According to GGA-PBEsol, HfRuTiSi2 [I-4m2] (on the lattice of HfRuNiSi2) has a density of states within about 0.2 eV of the Fermi energy of 0.514 states/eV per atom. At the DFT-LDA level, ordered GeS0.5Te1.5 [Cm] (under biaxial strain of +1.6% in the (001) plane) (remark: doubtful: a label or description may not fit the structure that was computed) shows a density of states within about 0.2 eV of the Fermi energy of 0.288 states/eV per atom, an energy difference ΔE with respect to the unstrained lattice of 2.396 meV per atom and an average in-plane normal stress (+ tensile, − compressive) of 0.837 GPa. At the GGA-PBEsol level, Sc2Co3Ga [R-3m] shows a density of states within about 0.2 eV of the Fermi energy of 1.220 states/eV per atom. According to GGA-PBEsol, Zr2VFe3 intermetallic [R-3m] (at a pressure of 4 GPa) has a density of states within about 0.2 eV of the Fermi energy of 0.970 states/eV per atom, an electron spin polarization in an energy window around E_F of -24.67 % and a highest spin magnetic moment among all atomic sites of 0.831 Bohr magnetons. At the HSE level, WN (tungsten mononitride) [P-62m] shows a density of states within about 0.2 eV of the Fermi energy of 0.627 states/eV per atom. At the BEEF-vdW level, La2Ag2SiGa [P3m1] shows a density of states within about 0.2 eV of the Fermi energy of 0.860 states/eV per atom. At the HSE level, Ta2HfB6 [P6/mmm] (on the lattice of Ta2NbB6) shows a density of states within about 0.2 eV of the Fermi energy of 0.215 states/eV per atom. According to r2SCAN-L, ZrTiZn intermetallic [P4/mmm] has a density of states within about 0.2 eV of the Fermi energy of 1.029 states/eV per atom. According to r²SCAN, Ag7Pt [Fm-3m] has a density of states within about 0.2 eV of the Fermi energy of 0.224 states/eV per atom. According to GGA-PBEsol, MoNi2Al intermetallic [P4/mmm] has a density of states within about 0.2 eV of the Fermi energy of 0.833 states/eV per atom, a mean Fermi speed of 3.559 10⁵ m/s, a Hill shear modulus of 98.76 GPa, a Hill-averaged Young's modulus of 256.7 GPa, a C11 of 341.9 GPa and a C12 of 126.2 GPa. At the TPSS level, CsCl-type LiPd [Pm-3m] (+2% biaxial strain in the (111) plane) shows a density of states within about 0.2 eV of the Fermi energy of 0.351 states/eV per atom, a mean Fermi speed of 7.507 10⁵ m/s, an energy difference ΔE with respect to the unstrained lattice of 3.933 meV per atom and an average in-plane normal stress (+ tensile, − compressive) of 3.091 GPa. At the DFT-LDA level, TlSiTe3 [P-31m] shows a density of states within about 0.2 eV of the Fermi energy of 0.411 states/eV per atom. According to vdW-DF3-opt1, Ti2Co2Al intermetallic [Immm] has a density of states within about 0.2 eV of the Fermi energy of 0.690 states/eV per atom. At the GGA-PBEsol level, the gadolinium iron silicide GdFe2Si2 [I4/mmm] shows a density of states within about 0.2 eV of the Fermi energy of 0.929 states/eV per atom, an electron spin polarization in an energy window around E_F of 2.72 % and a highest spin magnetic moment among all atomic sites of 6.971 Bohr magnetons. At the GGA-PBEsol level, SrMgAg5 [I-4m2] (remark: doubtful) shows a density of states within about 0.2 eV of the Fermi energy of 0.414 states/eV per atom. At the GGA-PBEsol level, Lu5In intermetallic [P4/mmm] shows a density of states within about 0.2 eV of the Fermi energy of 1.065 states/eV per atom, a Hill shear modulus of 34.12 GPa, a Hill-averaged Young's modulus of 84.30 GPa, a C11 of 94.85 GPa, a C12 of 18.76 GPa and a C13 of 43.01 GPa. According to r²SCAN, IrAl3 intermetallic [Cmcm] has a density of states within about 0.2 eV of the Fermi energy of 0.198 states/eV per atom. At the HSE06+D3(BJ) level, ordered Zr0.5Ti0.5SeTe [P3m1] (+0.5% [11-20] uniaxial strain) shows a density of states within about 0.2 eV of the Fermi energy of 0.201 states/eV per atom, an energy difference ΔE with respect to the unstrained lattice of 0.213 meV per atom and a uniaxial normal stress (compression negative) of 0.491 GPa. According to HSE, VRu2Zn [P4/mmm] has a density of states within about 0.2 eV of the Fermi energy of 0.470 states/eV per atom and a mean Fermi speed of 4.702 10⁵ m/s. According to TM, BaCuZnIn [R3m] has a density of states within about 0.2 eV of the Fermi energy of 0.730 states/eV per atom and a mean Fermi speed of 4.148 10⁵ m/s. According to GGA-PBEsol, the iridium silicide Ir2Si [I4/mmm] (lattice parameters set to Pt2Si values) has a density of states within about 0.2 eV of the Fermi energy of 0.843 states/eV per atom and a mean Fermi speed of 6.401 10⁵ m/s. At the mBEEF level, Cu3AsTe4 [P-43m] (at a pressure of 0.5 GPa) shows a density of states within about 0.2 eV of the Fermi energy of 0.410 states/eV per atom. At the GGA-PBEsol level, TiCuRhGa intermetallic [F-43m] shows a density of states within about 0.2 eV of the Fermi energy of 0.805 states/eV per atom, a mean Fermi speed of 2.817 10⁵ m/s, a Hill shear modulus of 36.73 GPa, a Hill-averaged Young's modulus of 103.2 GPa, an intraband plasma frequency ω_p (isotropic average) of 3.725 eV and a ρ_0λ averaged over transport directions of 10.85 10⁻¹⁶ Ω m². According to r²SCAN, ZrPd2 [Fddd] has a density of states within about 0.2 eV of the Fermi energy of 0.327 states/eV per atom, an intraband plasma frequency ω_p (isotropic average) of 2.805 eV and a ρ_0λ averaged over transport directions of 31.25 10⁻¹⁶ Ω m².